Simulation summary

Calculations on trigonal Hf2NbSe2Te4 [P3m1] with rVV10 (remark: without LO-TO splitting) yield a highest zone-center phonon frequency of 232 cm-1.
Calculations on LiNbO3-type O3TiZn (-3% (0001) biaxial strain) with DFT (PBEsol) (remark: without LO-TO splitting) yield a highest zone-center phonon frequency of 800 cm-1.
Calculations on cubic calcium silver silicide (Ca2AgSi) [Fm-3m] with r²SCAN+SOC yield a volume of 23.7 Å³/atom.
Calculations on orthorhombic Hg5SeTe4 [Imm2] with SCAN+rVV10 yield a formation energy of -0.15 eV/atom.
Calculations on TiV2C2 [Immm] with DFT (PBEsol) (remark: without LO-TO splitting) yield a highest zone-center phonon frequency of 709 cm-1.
Calculations on orthorhombic AsIn2O8V [Amm2] with DFT (PBEsol) yield a mean electron effective mass of 0.41 m_e.
Calculations on trigonal S4Se4TaV3 [P3m1] with rVV10 yield a density of 5.395 g/cm³, a mean distance to the nearest neighbour of 2.487 Å, a lattice constant a of 3.333 Å, a lattice constant c of 24.89 Å and a mean distance from the V site to its 6 nearest neighbours of 2.450 Å.
Calculations on trigonal Se4TaTe2Zr2 [P3m1] with r²SCAN+D3(BJ) yield a lowest optical phonon at the zone centre (negative if imaginary) of 19.70 cm⁻¹.
With HSE06 hybrid DFT, we obtain for monoclinic Ge6Si3Sn [Cm] (sheared by +1.12% between the [010] and [100] axes) a mean distance to the nearest neighbour of 2.421 Å, a shortest distance from Si to its first shell of neighbours of 2.398 Å and a longest distance from Si to its first shell of neighbours of 2.583 Å.
With r2SCAN meta-GGA, we obtain for thoreaulite (O6SnTa2) a lowest optical phonon at the zone centre (negative if imaginary) of 56.45 cm⁻¹.
With HSE06 hybrid DFT, we obtain for tetragonal zirconium copper silicide (ZrCuSi2) [P4/nmm] a density of states within about 0.2 eV of the Fermi level of 0.321 states/eV per atom.
Calculations on tetragonal Zn-Ag compound Zn5Ag [P4/mmm] (lattice fixed to that of Au5Ag) with HSE06 hybrid DFT yield a calculated band gap of 0.00 eV.